| formula | symmetry | theory | result |
|---|---|---|---|
| LaIrGa | Pnma, #62 | r2SCAN meta-GGA | calculated energy band gap 0.00 eV |
| Cu3Zn2Al8 | Cmmm | r2SCAN meta-GGA | g(E_F) 0.27 per eV per atom |